Simulation summary

Crystal & Case & Method & Remark & Result \\
\hline
clean Ru(0001) & I atom (bonded to 3 Ru of the surface; one of 2 alike) of reacted SiH2I2 (split into Si (on Ru), 2 × H (on Ru) and 2 × I (on Ru)), coverage = 0.99/nm2 & PBEsol ΔSCF on r2SCAN+rVV10 geometries & its lab check passed, but had no case like this; other products may be lower & I 3d5/2 binding energy (referenced to the Fermi level, calibrated to one measured line) 619.95 eV \\
hydroxyl-covered monoclinic HfO$_{2}$(-111) with OH densities of 2.3 nm⁻² (terminal) and 2.3 nm⁻² (bridging) & I atom (bonded to Hf of the surface; accepting an H bond from O) of reacted HfI4 (split into HfI3 (on Hf and O) and I (on Hf)), coverage = 0.76/nm2 & r2SCAN ΔSCF on r2SCAN+rVV10 geometries & its lab check passed, but had no case like this; other products may be lower & I 3d5/2 core-level binding energy (CLBE, from the surface's pre-adsorption vacuum level, aligned to one measured peak) 623.38 eV \\
H–Si(100)(2×1) with one Si–H bond per dimer atom & I atom (in HfI3; bonded to Hf; one of 3 alike) of the adsorbed product of the step Si-H* + HfI4 → Si-HfI3* + HI, coverage = 0.85/nm2 & PBEsol ΔSCF on r2SCAN+rVV10 geometries & its lab check passed, but had no case like this; the product may have lower forms & I 3d5/2 core-level binding energy (CLBE, from the surface's pre-adsorption vacuum level, aligned to one measured peak) 624.99 eV \\
hydroxyl-covered (0001) face of alpha-Al$_{2}$O$_{3}$ bearing 15.3 bridged OH groups per square nanometre & I atom (in HfI3; bonded to Hf; accepting 2 H bonds from O; one of 3 alike) of the adsorbed product of the step O-H* + HfI4 → O-HfI3* + HI, coverage = 0.73/nm2 & HSE06 ΔSCF on r2SCAN+rVV10 geometries & its lab check passed, but had no case like this; the product may have lower forms & I 3d5/2 core-level binding energy (CLBE, from the surface's pre-adsorption vacuum level, aligned to one measured peak) 623.25 eV \\
clean Cu(111) & I atom (bonded to Hf, and to 3 Cu of the surface; one of 2 alike) of intact adsorbed HfI4, coverage = 1.14/nm2 & r2SCAN ΔSCF on r2SCAN+rVV10 geometries & its lab check passed, but had no case like this & I 3d5/2 binding energy (referenced to the Fermi level, calibrated to one measured line) 619.85 eV \\
Ir(111), with a quarter layer of O in fcc hollows (2×2) & I atom (in HfI3; bonded to Hf, and to Ir of the surface; one of 2 alike) of reacted HfI4 (split into HfI3 (on Ir and O) and I (on Ir)), coverage 0.98 per nm² & r2SCAN ΔSCF on r2SCAN+rVV10 geometries & its lab check passed, but had no case like this; other products may be lower & I 3d5/2 binding energy (referenced to the Fermi level, calibrated to one measured line) 619.01 eV \\